{"compound": "GaAs", "space_group": "F-43m", "system": "Ge on As's site at the As core of the 90° Shockley partial, Burgers vector 1/6⟨112⟩, line along ⟨110⟩, glide plane (111), core structure: glide set, with the double-period reconstruction, one defect per 16.0 Å of line", "method": "r²SCAN", "remark": "this method missed its lab check in Si; includes the potential of a charged line, which depends on the cell", "defect–dislocation interaction energy at defect charge q = -1, with attraction counted as positive [eV]": 0.90}